Within transition-state theory on rev-vdW-DF2 on r²SCAN+rVV10 geometries, one H2O molecule in Si₄O₅N₂ in non-crystalline form (remark: not checked against measurements; a learned potential made the glass; may hold only below about 10^2 Pa; for the intact gas, which may also react with the glass; uncertain by an order of magnitude or more; a real film may be far more permeable; in some cells a lower path may be missing, or the top is approximate, as no saddle converged) is found to have a dilute-gas permeability at 25 °C (log10 of the value in mol/(m s Pa), median of 5 cells) of -29.9.
Within transition-state theory on rev-vdW-DF2 on r²SCAN+rVV10 geometries, one Cl2 molecule in fluorosilicate glass (SiOF) with 7 atomic percent fluorine (model composition Si₃₆F₈O₆₈) (remark: not checked against measurements; the glass is a bond-switching model; uncertain by an order of magnitude or more; a real film may be far more permeable) is found to have a dilute-gas permeability at 200 °C (log10 of the value in mol/(m s Pa), median of 5 cells) of -28.0, a dilute-gas permeability at 400 °C (log10 of the value in mol/(m s Pa), median of 5 cells) of -24.4 and a dilute-gas permeability at 900 °C (log10 of the value in mol/(m s Pa), median of 5 cells) of -20.7.